r2SCAN+SOC run on CrRh5As [P4/mmm] finished: magnetocrystalline anisotropy energy per unit volume = -0.096 MJ/m³, E_MAE = -0.060 meV per magnetic atom
r2SCAN+rVV10 shifted to the HSE06 gap run on Fr2IrCl6 [Fm-3m] finished: long-wavelength limit of the optical refractive index n_∞ = 2.05, electronic contribution to the dielectric constant = 4.19, real refractive index (589 nm) = 1.81, photon energy at which the direct absorption coefficient reaches 1 μm⁻¹ = 1.39 eV, computed offset of the absorption onset above the band gap = 0.08 eV, photon energy at which the direct absorption coefficient reaches 10 μm⁻¹ = 1.45 eV
r2SCAN run on Sc3Mg2Ir [Cmmm] finished: EFG V_zz (Ir) = 6.71 ×10²¹ V/m², Ir quadrupolar asymmetry parameter η_Q = 0.18, magnitude of e²qQ/h at the Ir site = 132 MHz, max. NQR freq. (Ir) = 66.6 MHz
r2SCAN+U+rVV10 run on FeAuBr4 [P-42c] finished: EFG V_zz (Au) = -1.56 ×10²¹ V/m², Au quadrupolar asymmetry parameter η_Q = 0.00, magnitude of e²qQ/h at the Au site = 20.7 MHz, max. NQR freq. (Au) = 10.3 MHz
r2SCAN run on Ca3IrCu2 [Pnma], 193Ir Mössbauer spectrum finished: iridium quadrupole splitting Δ = 1.78 mm/s, EFG V_zz (Ir) = 11.4 ×10²¹ V/m², Ir quadrupolar asymmetry parameter η_Q = 0.26
HSE06 run on O66.67Ti33.33 glass, Ge(Ti) defect (remark: this method missed its lab check; a learned potential made the glass; only 2 of 6 sites gave a value) finished: SD of vertical charge transition level from E_VBM across defect sites (q: -2 → -1) = 0.34 eV
HSE06+SOC run on YWC2 [Pnma], hole-type charge carriers finished: absolute Seebeck coefficient S(T = 900 K) at doping level N = 1e+18 cm⁻³ = 0 uV/K, absolute Seebeck coefficient S(T = 900 K) at doping level N = 1e+19 cm⁻³ = 0 uV/K, absolute Seebeck coefficient S(T = 900 K) at doping level N = 1e+20 cm⁻³ = 0 uV/K, absolute Seebeck coefficient S(T = 900 K) at doping level N = 1e+21 cm⁻³ = -1 uV/K
r2SCAN run on SrRh2O4 [I41] finished: μ_0M = 0.25 T, spin polarization at the Fermi level = -83 %
r2SCAN run on Sr5MgZn2 [I4/mcm] finished: net spin moment = 0.00 μB/atom
r2SCAN run on Ca2La3Mg2 [Cmmm] finished: DOS at E_F = 1.04 per eV per atom, unrenormalised electronic heat capacity coefficient = 17.08 mJ/(mol K²)
r2SCAN+rVV10 run on C9H7ClN2O2 [P-1] finished: average net Bader charge per H atom = 0.16 e
r2SCAN+SOC run on YTaFe [P4/nmm] finished: orbital moment μ_L of Y for spins parallel to the a axis = -0.017 μ_B
r2SCAN+SOC run on Ni4Rh4Pt [I4/mmm] finished: orbital moment of Rh for c-axis magnetisation = 0.058 μ_B, orbital moment of Pt for c-axis magnetisation = 0.089 μ_B, orbital moment μ_L of Ni for spins parallel to the a axis = 0.047 μ_B, orbital moment μ_L of Rh for spins parallel to the a axis = 0.064 μ_B, orbital moment μ_L of Pt for spins parallel to the a axis = 0.122 μ_B
HSE06+SOC run on Cu4Mo5O17 [P-1] (remark: The electrons are so heavy that they may hop rather than move in bands, which the calculation assumes) finished: σ_3/τ (undoped, 900 K) = 0.00013 ×10¹⁸ per Ω m s
r2SCAN with HSE06 band edges run on beta-AgVO3 [Cm], C(O) defect, 2a position, fractional coordinates 0.43, 0, 0.85, equilibrated with the crystal's decomposition phases finished: defect formation energy of the +4 charge state for E_F at the valence band edge = 1.18 eV, defect formation energy of the +3 charge state for E_F at the valence band edge = 1.86 eV, defect formation energy of the +2 charge state for E_F at the valence band edge = 3.02 eV
r2SCAN with HSE06 band edges run on Ba4Nb2O9 [P63/m], O(i) defect, defect formation energy minimized over growth conditions (remark: further charges may be stable) finished: defect formation energy of the 0 charge state for E_F at the valence band edge = 1.32 eV